Calculated properties

crystal & case & theory & remark & result \\
\hline
bare β-Si3N4(0001) & Si atom (in C8H21N2Si; bonded to H and 2 N, and to N of the surface) of reacted SiH2(NEt2)2 (split into C8H21N2Si (on N and Si) and H (on Si)), coverage 0.67 per nm² & r2SCAN+rVV10 & the surface is metastable, as it has a lower form; other products may be lower & bond length d(Si-H) 1.47 Å; minimum bond distance r$_{min}$(Si–N) 1.72 Å; max. Si-N bond distance 1.86 Å; distance from adsorbate Si to the bonded surface N atom 1.71 Å; height along the surface normal, measured from the adsorbate-free slab's topmost heavy atom 1.4 Å \\
Si(100)-(2×1) with the dangling bond of every dimer atom saturated by one H & surface Si atom (bonded to H and 3 Si; 1.4 Å below the adsorbate-free surface's top heavy atom) beside intact adsorbed MoOCl4, coverage = 0.85/nm2 & r2SCAN+rVV10 & partly dissociated, with a bond stretched by over 18%; at best metastable, as a reacted form is lower; a bond of the surface opens & bond length d(Si-H) 1.50 Å; minimum bond distance r$_{min}$(Si–Si) 2.33 Å; upper end of the Si–Si bond-length range 2.35 Å \\